Crystal & Space group & Method & 6s orbital population per Tl atom (occupied states) & DOS-weighted average of E − E$_{VBM}$ over occupied Tl 6s states [eV] & 6p orbital population per Tl atom (occupied states) & 5p orbital population per I atom (occupied states) & DOS-weighted average of E − E$_{VBM}$ over occupied I 5p states [eV] \\
\hline
TlI$_{3}$ (thallium(I) triiodide) & Pnma, orthorhombic & r2SCAN+rVV10 & 2.0 & -4.12 & 0.9 & 5.1 & -1.68 \\